Computed values

Calculations on the (110) surface plane of gadolinium niobate (GdNbO4) (space group C2/c, no. 15) (14.4-Å-thick slab) with hybrid DFT (HSE06) yield a valence band maximum below the vacuum level of 6.16 eV.

Calculations on a neutral missing C atom (V_C) in sodium trithiocarbonate (Na2CS3) (space group C2/c, no. 15) (36-atom simulation cell) with DFT (LDA) yield a theoretical largest energy gap near the Fermi level of 0.959 eV and a theoretical HOMO-LUMO energy gap ΔEHL of 0.959 eV.

Calculations on CuSrGe (space group I4_1md, no. 109) with HSEsol yield a theoretical band gap of 0.00 eV.

With r2SCAN+rVV10, we obtain for the (110) surface of RhPd4Ni4 (space group I4/mmm) (11.2 Å film) a theoretical band gap of 0.00 eV.

Calculations on the (010) surface plane of IrMg2Ca (space group Cmcm, no. 63) (10.2-Å-thick slab) with DFT (r2SCAN) yield a mean nearest-neighbour distance of 2.748 Å, a z_max − z_min of the slab's atomic positions of 9.017 Å and a minimum interatomic distance of 2.663 Å.

With HISS, we obtain for the (10-10) surface of Co3Si2 (space group P-3m1) (9.7 Å film) a theoretical band gap of 0.00 eV.

Calculations on the (100) surface of Hf2ZrC3 (space group I4/mmm) (9.8 Å film) with DFT (r2SCAN) yield a mean nearest-neighbour distance of 2.214 Å, a z_max − z_min of the slab's atomic positions of 8.068 Å and a minimum interatomic distance of 2.164 Å.

Calculations on Zr substituting for Al (Zr_Al) (site 1 of 2) in strontium dialuminate (SrAl4O7) (space group C2/c, no. 15) (1-in-8 replacement) with rMGGAC yield a total magnetization of the cell of 1 μ_B.

Calculations on the (10-10) surface plane of Cu5Ni (space group P-3m1, no. 164) (6.5-Å-thick slab) with DFT (r2SCAN) yield a density of electronic states g(E) within roughly 0.2 eV on either side of the Fermi level of 0.454 states/eV per atom, a spin polarization P close to the Fermi level of -23.50 % and a largest local magnetic moment (spin contribution) of 0.616 μ_B.

Calculations on ZrKRbCl6 (space group I-4, no. 82) with hybrid DFT (HSE06) (remark: doubtful) yield an electron effective mass of 2.53 m0.

Calculations on Cd2Zn2STe3 (space group Cmm2, no. 35) with DFT (PBEsol) yield a mean atomic volume of 28.5 Å3/atom.

Calculations on Ga3In2As3Sb2 (space group Imm2, no. 44) with DFT (PBEsol) yield a Debye temperature from elastic constants of 255.4 K.